Calculated properties

Q: What does r2SCAN-D4//ωB97X-D3(BJ) give for the gas-phase reaction RuCp2 + Si(OCH3)(OSiH3)3 → Ru(CH3O)Cp + Si(OSiH3)3(cyclo[CHCHCHCHCH]) (second reactant: a molecular model of a methoxy group; surface modeled: silica) (remark: not checked against measurements; another of the model's groups binds in the highest saddle, which may lie too low; a lower saddle may exist)?
A: The relative enthalpy ΔH of the singlet TS in step 2 of 2 at 298 K (separated reactants as zero) is 282.9 kJ mol⁻¹.

Task: estimate the rev-vdW-DF2 result for the band of the Si-O stretch of OH bonded to Si (mixed with the antisymmetric Si-O stretch of O bonded to two Si; the lower in wavenumber of 2 such; 2 modes per cell) at the reacting site after the step O-H* + O-SiMe2(NMe2)* → (O)2SiMe2* + HNMe2 (earlier: SiMe2(NMe2)2 binds at O-H and loses NMe2 as HNMe2) on a-SiO<sub>2</sub> terminated by OH at an areal density of 4.1 nm⁻² (simulation cell of 1.5 nm²) (remark: one small patch, and a learned potential made the glass; the product may have lower forms).
Answer: mean bond length ⟨r⟩ of the stretching bonds 1.625 Å